DFT results

Li$_3$Ni$_2$RuO$_6$ [C2/m] | r2SCAN+U | mean Bader charge (Li) 0.91 e | mean Bader charge (Ni) 1.29 e | mean Bader charge (Ru) 2.07 e | mean Bader charge (O) -1.23 e
Ni2GaGe [P21] | r2SCAN | mean Bader charge (Ni) -0.20 e | mean Bader charge (Ga) 0.35 e | mean Bader charge (Ge) 0.05 e